According to BLYP, BaAl2P2(11-20) surface (P63/mmc, hexagonal) (thickness t = 7.9 Å) has a surface energy σ of 0.6 J/m2.
According to PW91, PdSeS(001) surface (P21/c, monoclinic) (thickness t = 5.7 Å) (remark: doubtful: it includes the strain energy of another functional's geometry) has a surface energy σ of 0.5 J/m2.